{"formula": "amorphous indium gallium zinc oxide with an atomic ratio of In:Ga:Zn = 3:1:2", "case": "O atom (bonded to 2 In and 1 Zn; 3.12 Å from the defect) at an O vacancy holding two H (charge +2; as one H on metal and a hydroxyl; the missing O was bonded to 4 In; nearest metals In at 2.1 Å, In at 2.3 Å, In at 2.3 Å, In at 2.6 Å and Ga at 3.5 Å)", "xc": "r²SCAN", "remark": "not checked against measurements; a learned potential made the glass; without the cell's charged background, about 0.2 eV higher per unit of positive charge; with the core hole its sign may differ", "O 1s XPS binding energy shift (initial-state approximation) referenced to the mean of all O sites in the defect-free film [eV]": -0.11, "initial-state O 1s core-level binding energy shift relative to the same atom in the defect-free structure [eV]": 0.10}